DFT results

## α-AlF₃(011̄2) with one extra AlF₃ formula unit, reaction Al(HCOO)2* + F* → AlF(HCOO)2(g) at the added Al atom (originally bonded to 5 F), 1.92 nm^2 surface supercell
HSE06-D3(BJ)//r2SCAN+rVV10 results
remark: not checked against measurements
E_des of the etch product: 4.05 eV

## amorphous InGaZnO₄ quenched at 270 K/ps, O atom (bonded to 2 Ga and 1 Zn; to 1 In, 2 Ga and 1 Zn without the defect; 3.44 Å from the defect) at interstitial H (charge -1; as a hydroxyl; nearest metals Ga at 2.5 Å, Zn at 2.6 Å, Zn at 2.7 Å, In at 2.7 Å and Zn at 2.8 Å)
HSE06 on r2SCAN geometries results
remark: such values missed their lab check; a learned potential made the glass; it may ionize in a larger cell; metals trap two of the electrons, and in HSE06 such forms are almost never as stable as charge +1; includes a lasting rearrangement of the glass
¹⁷O C_Q: 3.47 MHz

## alpha-Al₂O₃, Fe at an interstitial site (Feᵢ), charge -1, spin 1/2, about C1 symmetry, nucleus: O with 3 Al at 1.82 to 1.89 Å and 1 Fe at 1.86 Å, 1.86 Å from the atom with the most spin
HSE results
remark: this charge is never the stable one
p-projected spin magnetization within the atom's PAW sphere: -0.022 electrons

## transition state of the gas-phase oxidative addition Ru(chd)(CO)2 + HCl → RuH(chd)Cl(CO)2, singlet path, step 1 of 2; chd: 1,3-cyclohexadiene
ωB97X-D3(BJ) results
r(Cl–H) of the scissile bond: 1.30 angstrom
MBO(Cl–H) for the bond broken during the reaction: 0.87
r(Ru–Cl) for the bond made in the reaction: 2.59 angstrom
Mayer bond order of the Ru–Cl bond formed in the reaction: 0.35
r(Ru–H) for the bond made in the reaction: 2.32 angstrom
Mayer bond order of the Ru–H bond formed in the reaction: 0.05

## elementary step SiH₂Br₂* → SiH₂Br* + Br* on Si-terminated MoSi₂(101̄1) (hexagonal phase)
harmonic transition-state theory on optB88-vdW//rev-vdW-DF2 results
remark: the same calculation in rev-vdW-DF2 missed its lab check on barriers; the surface itself rearranges; the saddle is mainly another motion than the bond's breaking; further bonds break past the saddle
log10 of the reverse rate constant in s⁻¹ at 300 °C, per site at unit coverages: 2.6

## P42/nmc-phase ZrO₂ with 6.25% La and 3.12% Si cation substitution, compensated by vacancies on 1.56% of the O sites, unstressed, disorder represented by a single Zr₂₉La₂SiO₆₃ quasirandom cell
r2SCAN+rVV10 results
mean Bader charge on La atoms: 2.16 e
mean Bader charge on Zr atoms: 2.69 e
mean Bader charge on Si atoms: 3.30 e
mean Bader charge on O atoms: -1.36 e

## wurtzite ZnO in P63mc, F on O's site, charge +1, no free-carrier scattering, 1e20 defects/cm³, averaged over directions
r2SCAN + T-matrix and Boltzmann transport results
remark: this method missed its lab check on dopants that give free carriers
lattice thermal conductivity κL at room temperature in the mass-only approximation for defect scattering: 48.1 W/mK

## gas-phase reaction CoF2 + H2 → CoHF + HF
transition-state theory on PBE0-D3(BJ) results
remark: not checked against measurements; the saddle lies below the separated products; oxidative addition wasn't searched
log10 of the reaction frequency per molecule (s⁻¹) in 100 Pa of co-reactant at 200 °C: -3.9
log10 of the reaction frequency per molecule (s⁻¹) in 100 Pa of co-reactant at 300 °C: -2.3
log10 of the reaction frequency per molecule (s⁻¹) in 100 Pa of co-reactant at 400 °C: -1.2

## H⁺ release from [Ru(NH₃)₂(H₂O)₄]³⁺ to form [Ru(NH₃)₂(OH)(H₂O)₃]²⁺ in aqueous solution
PBE0-D3(BJ)/SMD//B3LYP-D4 with no outer waters and a literature proton hydration energy results
remark: the same calculation in ωB97M-V/SMD missed its lab check; the method's mean absolute error on like measurements is 4.1 log units
acidity constant pK_a at 25 °C: -3.6

## β-Si3N4 in P63/m, Sn on Si's site, net spin 0 μB at charge 0 and 1 μB at charge -1
r²SCAN results
remark: one charge is never the lowest (negative U); this method missed its lab check
acceptor ionization energy (0/−): 4.45 eV
(0/−) CTL below the CBM: 0.53 eV

## H_ad–Fe_W complex, free-standing 2H-phase WS₂ single layer
r2SCAN+rVV10 results
remark: not checked against measurements
pairing energy (neutral defects, energy released on pairing): 1.78 eV

## amorphous SiO₂ with 4.1 OH/nm², reaction O-H* + BCl3 → O-BCl2* + HCl (first ligand exchange), periodic surface cell, 1.45 nm²
r2SCAN+rVV10 results
remark: one patch of a glass that a learned potential made
change in activation energy on including ZPE, with the adsorbed state as the initial state: -0.04 eV
zero-point energy correction to the transition-state energy relative to the separated reactants: -0.05 eV
zero-point energy correction to the adsorption energy before reaction: 0.00 eV
change in zero-point energy from the separated reactants to the separated products: -0.11 eV

## dissociative electron attachment to gas-phase CH₂FBr yielding CH₂Br⁻ + F
ωB97M-V//ωB97X-D3(BJ) results
remark: not checked against measurements
thermochemical onset at 0 K: 3.80 eV

## 4H-SiC, P–vacancy defect pair (PSi–VC), 4H polytype, charge +2, spin 1/2, on the quasi-cubic site of C and the quasi-cubic site of Si, about C3v symmetry, nucleus: Si with 4 C at 1.87 to 1.88 Å, 5.16 Å from the atom with the most spin
DD-PBE0 on HSE06 geometries results
remark: the isotropic part lacks core polarization
A_iso(²⁹Si): -35.1 MHz
anisotropic part b of the silicon-29 hyperfine interaction (where A∥ = a + 2b): -0.51 MHz

## Ti7O13 in P-1
RPBE//rev-vdW-DF2 results
remark: not checked against measurements; has imaginary modes; open d shells are described poorly without a U; a lower electronic state may exist
heat of formation at 298 K from solid titanium and O₂ gas at 1 bar, with harmonic phonons: -2.797 eV atom⁻¹

## CdTe in F-43m, Br on Te's site at the intrinsic stacking fault on (111), charge +1
r²SCAN results
Bader charge of Br at the site nearest the fault plane: -0.62 e
distance between bromine and its closest atom, for Br on the site nearest the fault plane: 2.99 angstrom
QTAIM charge of Br at a site remote from the fault: -0.62 e
nearest-neighbor distance of Br far from the fault: 2.984 angstrom

## reaction of Zr(OH)₂F–OZr(OH)₃ (model compound for ZrO₂) with HF and the H₃O⁺ ion that cleaves the Zr–O linkage in water, 1 M preassembled etchant plus 3 more explicit water molecules, initial binding of the incoming ligand at the metal, not the lowest channel identified
PBE0-D3(BJ)/SMD//B3LYP-D4 results
remark: this method missed its lab check; the metal has fewer neighbors than in many solids, so may react far more easily than its film; the metal may hold too few waters; ωB97M-V's barriers on metals are below measured ones; forms with a further bridge, which can be much lower, were left out
ΔG‡(25 °C, largest rise from reactants or any earlier minimum): 55.6 kJ/mol

## hydroxylated monoclinic ZrO2(-111), with 4.5 bridging OH per nm², full inhibitor layer of pyridine (bound by pyridine → pyridine*), 1.33 nm² cell, 3.8 molecules per nm²
optB88-vdW//r2SCAN+rVV10 results
remark: r2SCAN+rVV10 missed its lab check on layers' densities and losses; this layer may not form
average reaction energy per molecule: -1.24 eV
reaction energy for reinstating the most weakly bound molecule in the layer: -1.13 eV

## aqueous reaction H2O2 + H14OSi9 (SMILES O[Si]12[SiH2][SiH]3[SiH2][SiH]([SiH2][SiH]1[SiH2]3)[SiH2]2) → H2O + H14O2Si9 (SMILES O[Si]12O[SiH]3[SiH2][SiH]([SiH2][SiH]([SiH2]3)[SiH2]1)[SiH2]2), in pure water, 1 M undissociated molecules, continuum solvation only
DLPNO-CCSD(T)/CBS//B3LYP-D4 plus ωB97M-V/SMD solvation results
remark: checked against only a few measurements
ΔG_rxn at 25 °C: -511.9 kJ/mol

## reaction Ti(N(CH3)2)3Cp(g) + 8 Al(CH3)2Cl(g) + 9/2 H2(g) → Al3Ti(s) + AlCp(g) + 4 Al(CH3)Cl2(g) + 3 CH3NCH2(g) + 12 CH4(g)
ωB97M(2) with measured sublimation enthalpies and rev-vdW-DF2's formation energy of the solid results
remark: the same calculation in ωB97M-V missed its lab check
enthalpy of reaction at 298 K: -1.80 eV

## amorphous In-Zn oxide (In:Zn = 2:1), O atom (bonded to 2 In and 2 Zn; 2.98 Å from the defect) at an O vacancy holding two H (charge 0; as two H on metals; the missing O was bonded to 2 In and 2 Zn; nearest metals In at 2.1 Å, Zn at 2.2 Å, Zn at 2.3 Å, In at 2.3 Å and Zn at 3.3 Å)
r²SCAN results
remark: not checked against measurements; a learned potential made the glass; with the core hole its sign may differ
O 1s XPS binding energy shift (initial-state approximation) referenced to the mean of all O sites in the defect-free film: 0.06 eV
initial-state chemical shift of the O 1s XPS binding energy from the same atom's defect-free value: 0.09 eV

## diamond cubic Si in Fd3̄m, cubic, Re substitutional (ReSi), charge 0, spin 1/2, about D2d symmetry, nucleus: Re with 4 Si at 2.37 Å, part of the defect and with the most spin
PBEsol on HSE06 geometries results
remark: transition-metal guests' couplings missed their lab check; another electronic state than HSE06's; not a gapped ground state in this method; the orbital term is left out, and may be large
isotropic ¹⁸⁷Re hyperfine coupling a: -6.02 MHz
axial ¹⁸⁷Re hyperfine coupling b (A∥ = a + 2b): 1.00 MHz

## a-In–Ga–Zn–O with cation ratio In:Ga:Zn = 3:2:1, O atom (bonded to 2 Ga and 1 Zn; 2.69 Å from the defect) at an O vacancy holding one H (charge -1; as H on metal; the missing O was bonded to 2 In, 1 Ga and 1 Zn; nearest metals Ga at 2.1 Å, In at 2.1 Å, Zn at 2.4 Å, In at 2.5 Å and In at 3.6 Å)
r²SCAN results
remark: not checked against measurements; a learned potential made the glass; metals trap two of the electrons, and in HSE06 such forms are almost never as stable as charge +1; includes a lasting rearrangement of the glass; without the cell's charged background, about 0.2 eV higher per unit of positive charge; with the core hole its sign may differ
O 1s XPS binding energy shift (initial-state approximation) referenced to the mean of all O sites in the defect-free film: 0.05 eV
initial-state chemical shift of the O 1s XPS binding energy from the same atom's defect-free value: -0.11 eV

## gas-phase dissociative ionization e⁻ + RuMeCl → RuCl⁺ + CH3 + 2 e⁻
B2GP-PLYP-D3(BJ)//ωB97X-D3(BJ) results
remark: not checked against measurements; a ground state's spin is unsure
thermochemical onset at 0 K: 10.34 eV